Q: What does transition-state theory on rev-vdW-DF2//r²SCAN+rVV10 give for the reaction O-H* + MoCp2H2 → O-MoH(C5H5)2* + H2 (MoCp2H2 = bis(cyclopentadienyl)dihydridomolybdenum) on a-SiO2 with a surface OH coverage of 4.1 per nm² (1.45 nm² periodic slab, gas held at 10 Pa) (remark: not checked against measurements; one patch of a glass that a learned potential made; the reference surface relaxed to a lower form; the slab has a lower form; the surface rearranged as it relaxed)?
A: The log10 of the rate constant of desorption of the gaseous product in s⁻¹ (250 °C) is 12.6.